Computed values

Compound & Space group & System & Method & Remark & Result \\
\hline
NiPd$_5$ (100) & P4/mmm & NiPd$_2$-terminated, with 3 Pd beneath and, on the other side, terminated by 3 Pd, with NiPd$_2$ beneath & r2SCAN & - & γ$_{avg}$ 1.84 J/m2; mean tensile surface stress averaged over in-plane directions 1.1 N/m \\
kiddcreekite Cu$_6$SnWS$_8$ & - & small electron polaron & r2SCAN & no self-trapped carrier was found & energy gain of the trapped state over the delocalized state 0.00 eV \\
WMoSe$_2$S$_2$ & P$\bar{6}$m2 & tungsten vacancy, in the growth regime where the defect forms most readily & r2SCAN+rVV10 with HSE06 band edges & further charges may be stable & formation energy (E$_F$ = E$_g$/2) 4.28 eV \\
SrTe$_2$F$_{10}$ & C2/c & antimony-on-tellurium substitution, in the growth regime where the defect forms most readily & r2SCAN+rVV10 with HSE06 band edges & - & ΔE$_f$(q = +1) with the Fermi energy at the VBM -2.31 eV; ΔE$_f$(q = 0) with the Fermi energy at the VBM 1.19 eV; ΔE$_f$(q = -1) with the Fermi energy at the VBM 3.51 eV \\